{"formula": "(110) PbCdNa₂ surface", "sg": "F4̄3m", "case": "slab thickness = 8.0 Å", "xc": "r²SCAN+SOC", "remark": "doubtful: it includes the strain energy of another functional's geometry", "surface energy [J/m2]": 0.42}
{"formula": "(111) fluorite CdF₂ surface", "case": "slab thickness = 12.7 Å", "xc": "PBEsol+D3(BJ)", "remark": "doubtful: it includes the strain energy of another functional's geometry", "surface energy [J/m2]": 0.65}